Simulation summary

crystal & space group & system & functional & result \\
\hline
KBH4 & P42/nmc, #137 & Dy replacing K & r2SCAN with HSE06 band edges & FWHM at 300 K of the luminescence from hole capture by a centre of charge +1 0.58 eV \\
CoPd7 (101) & I4/mmm, #139 & Pd-terminated, with Co beneath & r2SCAN meta-GGA & electron work function 4.7 eV \\
Gd4B3C4 (010) & P2/m, #10 & Gd2BC2-terminated, with Gd2B2C2 beneath & r2SCAN meta-GGA & electron work function 3.5 eV \\
BaFe2(P2O7)F2 & Pmmn & (010) surface, ending in half a plane of Fe over O & r2SCAN+U & computed surface bandgap Eg 2.98 eV \\
Ti2V2O7 & P1, #1 & random substitutional alloy & r2SCAN+U & atomic volume 10 Å³ per atom \\
Hg2TeS & P-4m2 & (110) surface, ending in half a plane of Hg over TeS & r2SCAN+rVV10 & change in distance of the outermost Hg atoms from the slab midplane on relaxation -1.36 Å \\
α-Al2O3 & R-3c, #167 & complex of Hf replacing Al and Hf replacing Al & HSE06 hybrid DFT & net magnetic moment of the defect with charge +2 0 μ_B; net magnetic moment of the defect with charge +1 1 μ_B; net magnetic moment of the defect with charge -1 1 μ_B; net magnetic moment of the defect with charge -2 0 μ_B \\
SrSn2Cl6·5H2O & C2/c, #15 & F replacing O, Wyckoff position 4e at (0, 0.22, 0.25) & HSE06 hybrid DFT & (+1/-1) transition level above the valence band 2.32 eV; (+1/-1) transition level below the conduction band 2.51 eV \\